DFT results

Compound, Functional, Remark, Result
2H-Ag, MS2, doubtful, average v_F 12.79 10⁵ m/s
B2 PdCu, DFT (LDA), -, average v_F 3.713 10⁵ m/s; modulus of rigidity (Hill average) 56.37 GPa; E_VRH 154.9 GPa; elastic modulus C11 231.4 GPa; elastic modulus C12 191.3 GPa; elastic modulus C44 109.0 GPa